Calculated properties

Ba5Ge3F [I4/mcm] was studied in r2SCAN, where its unscreened free-carrier plasma energy ħω_p equals 1.73 eV, its minimum unscreened plasma energy over polarizations equals 0.78 eV, its first (lowest) plasmon energy equals 8.82 eV, its solar-weighted absorptance of an optically thick sample equals 60 %, its daylight transmission at 10 nm thickness equals 33 % and its bandwidth of hyperbolic dispersion equals 0.15 eV.
YSc3Ni2 [C2/m] was studied in r2SCAN, where its unscreened free-carrier plasma energy ħω_p equals 2.04 eV, its minimum unscreened plasma energy over polarizations equals 1.73 eV, its first (lowest) plasmon energy equals 12.66 eV, its LSPR quality factor −ε′/ε″ (λ = 633 nm) equals 0.01, its solar-weighted absorptance of an optically thick sample equals 45 % and its daylight transmission at 10 nm thickness equals 30 %.
La8P3Te4S [R-3m] was studied in r2SCAN+rVV10, where its unscreened free-carrier plasma energy ħω_p equals 2.93 eV, its minimum unscreened plasma energy over polarizations equals 2.21 eV, its first (lowest) plasmon energy equals 1.61 eV, its above-plasmon transparency window width equals 0.00 eV, its solar-weighted absorptance of an optically thick sample equals 61 % and its daylight transmission at 10 nm thickness equals 69 %.
Within r2SCAN, Ba3ScNb2O9 [P-3m1] is found to have an unscreened free-carrier plasma energy ħω_p of 2.75 eV, a minimum unscreened plasma energy over polarizations of 2.67 eV, a first (lowest) plasmon energy of 1.22 eV, an above-plasmon transparency window width of 2.96 eV, a solar-weighted absorptance of an optically thick sample of 75 % and a daylight transmission at 10 nm thickness of 96 %.
Within r2SCAN, Sr2Ru2Si2C [C2/m] is found to have an unscreened free-carrier plasma energy ħω_p of 3.51 eV, a minimum unscreened plasma energy over polarizations of 2.22 eV, a first (lowest) plasmon energy of 14.27 eV, a solar-weighted absorptance of an optically thick sample of 55 %, a daylight transmission at 10 nm thickness of 32 % and a bandwidth of hyperbolic dispersion of 0.00 eV.
Within r2SCAN, Pd8CuGa2 [Immm] is found to have an unscreened free-carrier plasma energy ħω_p of 4.14 eV, a LSPR quality factor −ε′/ε″ (λ = 633 nm) of 0.42, a solar-weighted absorptance of an optically thick sample of 35 %, a daylight transmission at 10 nm thickness of 24 %, a bandwidth of hyperbolic dispersion of 0.00 eV and an average interband dielectric loss factor ε″ over the 800–2500 nm band of 47.
Within r2SCAN+rVV10, La3ScTe4 [Cmmm] is found to have an unscreened free-carrier plasma energy ħω_p of 4.44 eV, a minimum unscreened plasma energy over polarizations of 4.35 eV, a first (lowest) plasmon energy of 14.17 eV, a solar-weighted absorptance of an optically thick sample of 52 %, a daylight transmission at 10 nm thickness of 73 % and a bandwidth of hyperbolic dispersion of 0.00 eV.
LiScPdAl [F-43m] was studied in r2SCAN, where its unscreened free-carrier plasma energy ħω_p equals 3.97 eV, its first (lowest) plasmon energy equals 1.12 eV, its above-plasmon transparency window width equals 0.00 eV, its solar-weighted absorptance of an optically thick sample equals 53 %, its daylight transmission at 10 nm thickness equals 30 % and its average interband dielectric loss factor ε″ over the 800–2500 nm band equals 4.4.
V2Rh6Pt [C2/m] was studied in r2SCAN, where its unscreened free-carrier plasma energy ħω_p equals 3.46 eV, its minimum unscreened plasma energy over polarizations equals 3.22 eV, its first (lowest) plasmon energy equals 9.37 eV, its LSPR quality factor −ε′/ε″ (λ = 633 nm) equals 0.42, its solar-weighted absorptance of an optically thick sample equals 25 % and its daylight transmission at 10 nm thickness equals 7 %.
Within r2SCAN, Pr2Ga [Pnma] is found to have an unscreened free-carrier plasma energy ħω_p of 2.33 eV, a minimum unscreened plasma energy over polarizations of 1.97 eV, a first (lowest) plasmon energy of 12.31 eV, a solar-weighted absorptance of an optically thick sample of 41 %, a daylight transmission at 10 nm thickness of 20 % and a bandwidth of hyperbolic dispersion of 0.00 eV.
ScZr12Al3 [P4/mmm] was studied in r2SCAN, where its unscreened free-carrier plasma energy ħω_p equals 2.80 eV, its minimum unscreened plasma energy over polarizations equals 2.30 eV, its first (lowest) plasmon energy equals 16.06 eV, its LSPR quality factor −ε′/ε″ (λ = 633 nm) equals 0.18, its solar-weighted absorptance of an optically thick sample equals 37 % and its daylight transmission at 10 nm thickness equals 21 %.
Within r2SCAN, Pd3Pb2Se2 [R-3m] is found to have an unscreened free-carrier plasma energy ħω_p of 2.09 eV, a first (lowest) plasmon energy of 14.25 eV, a solar-weighted absorptance of an optically thick sample of 50 %, a daylight transmission at 10 nm thickness of 26 %, a bandwidth of hyperbolic dispersion of 0.00 eV and an average interband dielectric loss factor ε″ over the 800–2500 nm band of 26.